Calculated properties

Within PET-MAD-S 1.6 (machine-learned potential), Cs2Li4Ac2BiSb3 (space group Cm) is found to have a G_H of 16.79 GPa, an isotropic Young's modulus in the Voigt–Reuss–Hill (VRH) scheme of 39.71 GPa, a Poisson's ratio from the Hill-averaged bulk and shear moduli of 0.183, a polycrystalline longitudinal sound velocity of 2.853 km/s, a transverse acoustic velocity v_T in polycrystalline form of 1.778 km/s and a Debye temperature from elastic wave velocities of 179.3 K.
C8O4Te2 (space group Pnnm, no. 58) was studied in r2SCAN+D3(BJ), where its m_e* equals 1.51 m_0.
Within TM, MgHgGe2P4 (space group I-4, no. 82) (uniaxial [001] strain of -2.4%) is found to have a computed minimum direct energy gap of 1.202 eV.
Within LDA, GaAlN2 (space group Cm, no. 8) ((100) biaxial strain, ε = +0.75%) is found to have a m_e* of 0.25 m_0.